When the (001) surface of GdBi2O4Cl (P4/mmm) (ending in half a plane of Cl over Bi) is calculated with r2SCAN, the m_loc of the uppermost Gd sites is 6.89 μB.
When a (100)-oriented surface of YbNi₄Cd (F4̄3m) (terminated by a half layer of Cd over 2 Ni) is calculated with r2SCAN, the m_loc of the uppermost Yb sites is 0.40 μB.